DFT results

With HSE06, we obtain for the (1 0 -1) monoclinic CaCo₃P₄O₁₄ surface [P2₁/c] (top layer half a layer of O, then Co, O (out of PO), O, P (out of PO), half a layer of O and O, from the bulk band edges) an ionization energy of 7.7 eV.
Calculations on a dilute Hf impurity in rhombohedral Zn₇Nb₆ [R-3m] with r²SCAN (remark: it replaces Nb) yield a heat of solution at saturation of -0.16 eV and a change of volume of 3.2 Å³ per solute atom.